First-principles data

Within HSE06, interstitial O near the interface of SiO2 on 4H-SiC(11-20) (0.6 Å into the amorphous SiO2 from interface 1, bonded to 2 Si at charge +2, bonded to 2 Si at charge -2) (remark: one site in one model; a metastable level; the defect moves or rebonds away from this site; this method missed its lab check) is found to have a vertical level above valence band of 4H-SiC (charge +2 to +1) of 2.13 eV, a relaxation energy after the vertical transition (charge +2 to +1) of 0.91 eV, a vertical level above valence band of 4H-SiC (charge +1 to +2) of 0.28 eV, a relaxation energy after the vertical transition (charge +1 to +2) of 0.95 eV and a mass-weighted displacement ΔQ between the charge states (+2/+1) of 1.4 amu^½ Å.